First-principles data

AlMgCs2Ge2 (No. 115) | r²SCAN | volume: 31.5 Å³ per atom
Cu2BaP4 (No. 70), (100)-oriented surface | r²SCAN | surface energy: 0.63 J/m²
Cu3Sb (No. 63) | r²SCAN | bulk modulus: 104 GPa
MgNiO2 (I41/amd) | HSE | net moment: 0.00 μB per atom
Pd2LaBa (No. 38) | r²SCAN | net moment: 0.00 μB per atom
Pd3Sc (No. 194), (10-10)-oriented surface | r²SCAN | work function: 4.69 eV
GaLiSe2 (No. 26), (010)-oriented surface | r²SCAN+rVV10 | surface energy: 0.32 J/m²
Tm (No. 225), (100)-oriented surface | r²SCAN | surface energy: 1.11 J/m²
Bi3La2Ba2 (No. 166) | r²SCAN | shear modulus: 11 GPa | Young's modulus: 28 GPa
Sr7Ru12O40 (No. 1) | HSE | computed band gap: 1.76 eV
CuScTi2S6 (Cm) | r²SCAN | volume: 19.5 Å³ per atom
HfFeLaBaO6 (No. 7) | HSE | volume: 13.2 Å³ per atom
Au3Pt2NaO6 (No. 12) | HSEsol | computed band gap: 1.01 eV
Cu2GeS3 (No. 44), interstitial H | the study of a defect (r²SCAN, against HSE06's band edges) | defect's formation energy in mid-gap, under the growth that favours it: 1.54 eV
Sn6In4Zn2Ba7Br2 (No. 166) | r²SCAN+rVV10 | energy of formation: -0.93 eV per atom
Ta8Mn3S16 (No. 53) | r²SCAN+rVV10 | energy of formation: -1.29 eV per atom
ilmenite-type SnTiO3 | G0W0@r²SCAN | computed excess of the least direct gap over the band gap by G0W0, before the exciton: 0.44 eV
GaAs2O6 (P63), neutral O vacancy | r²SCAN | change of the net moment by a vacancy: 0.00 μB
MgF2 (No. 227), (111)-oriented surface | r²SCAN+rVV10 | surface energy: 0.39 J/m²
Ni4TlPb4Bi8 (P21) | r²SCAN | volume: 29.0 Å³ per atom
Ag2BaSiO4 (No. 23) | r²SCAN | energy of formation: -2.02 eV per atom
Be4CaBaN4 (No. 125), (001)-oriented surface | r²SCAN | ionization potential: 1.10 eV
Gd2NH3 (No. 122) | r²SCAN | shear modulus: 53 GPa | Young's modulus: 130 GPa
MoTi (No. 221), (110)-oriented surface | r²SCAN | surface energy: 2.22 J/m²